Calculated properties

Crystal; System; Functional; Bond order (Wiberg) of the Ge–O linkage to the departing fragment; IAO charge on the central Ge atom [e]; IAO atomic charge on the departing O atom [e]
the third intermediate in the aqueous cleavage of the Ge-O bond of GeF3-OSi(OH)3 (a cluster model of a silicate of Ge) by H2O2 (keeping its O-O bond); "3 further explicit waters, etchant at 1 mol/L, associative path; at this point: adduct"; ωB97M-V/SMD//B3LYP-D4; 0.35; 1.82; -0.83
the second transition state in the aqueous cleavage of the Ge-O bond of Ge(GeH3)(OH)2-OGeH3 (a cluster model of germanium's native oxide) by HF2⁻; "3 further explicit waters, etchant at 1 mol/L, associative path; at this point: Ge-O breaks and H transfer"; ωB97M-V/SMD//B3LYP-D4; 0.40; 1.35; -0.87